Calculations on a vanadium dopant on a C site in 4H-silicon carbide (4H phase, k site of the C sublattice, charge state 0, spin moment 3 μ<sub>B</sub>, V relaxed off-center as in a vacancy–interstitial complex) with HSE06 (remark: from a small supercell, whose images affect the defect strongly) yield a shortest V–C distance among the neighbors of V and of its initial site of 2.17 Å, a radial force constant for the shortest V–C contact (counting C atoms neighbouring V or its unrelaxed site) of 7.4 eV/Å², a distance r(V–Si) to the 2 nearest Si atoms adjacent to V or to its site before relaxation of 2.18 Å, a longitudinal force constant between V and each of the 2 nearest Si atoms neighboring it or its starting site of 15.7 eV/Å², an interatomic distance from V to its 3rd nearest Si among the neighbours of V and of its original site of 2.19 Å and a k<sub>stretch</sub>(V–Si) for the 3rd closest Si to V among those adjacent to it or to its initial site of 14.8 eV/Å².